Within optB86b-vdW on r2SCAN geometries, interstitial molybdenum diffusion in diniobium nitride (Nb₂N) in P3̄1m (remark: not checked against measurements; a lower, disordered structure isn't counted) is found to have a migration barrier (within the (001) plane) of 1.24 eV, a migration barrier (in all three dimensions) of 1.44 eV and a solution energy at the highest saddle (against bulk Mo) of 7.76 eV. a single Ir adatom on the fcc Ir (110) surface (unreconstructed) was studied in DFT-PBEsol (remark: the same calculation in r2SCAN missed its lab check), where its migration barrier (along [-110]) equals 1.07 eV, its activation energy of diffusion, formation plus migration (along [-110]) equals 1.78 eV, its migration barrier (across [-110]) equals 1.07 eV and its activation energy of diffusion, formation plus migration (across [-110]) equals 1.78 eV. Within optB86b-vdW on r2SCAN geometries, vacancy-mediated migration of magnesium in tungsten carbide (WC) in P6̄m2 (on the W sublattice, in a pair with one W vacancy) (remark: not checked against measurements; activation energies built on it missed their lab check) is found to have a migration barrier (within the (001) plane) of 3.37 eV, a upper bound on the migration barrier (in all three dimensions) of 4.01 eV and a top of the highest hop in which the guest moves (above the lowest guest-vacancy pair) of 1.18 eV. Interstitial lanthanum diffusion in disilicon dinitride oxide (Si₂N₂O) in Cmc2₁ (path: the lowest for long-range travel along one line, charge +3) was studied in DFT-r2SCAN (remark: not checked against measurements), where its migration barrier equals 1.63 eV, its migration volume (positive if pressure raises the barrier) equals 0.4 Å³, its slope of the migration barrier with tensile biaxial strain in the (001) plane equals -35 meV/% and its slope of the migration barrier with tensile strain under uniaxial stress along [100] equals 15 meV/%.